r²SCAN+rVV10 predicts that wurtzite ZnSe (P63mc) has a magnetization M of 0.0 Bohr magnetons per atom. DFT (r2SCAN) predicts that AuBi2 (Pa-3) has a magnetization M of 0.0 Bohr magnetons per atom. r²SCAN+rVV10 gives Na6LiBa2 (C2/m) (remark: the magnetic order is undecided) a magnetization M of 0.1 Bohr magnetons per atom. DFT (r2SCAN) predicts that CsPt4Ge4 (I4/m, #87) has a magnetization M of 0.0 Bohr magnetons per atom.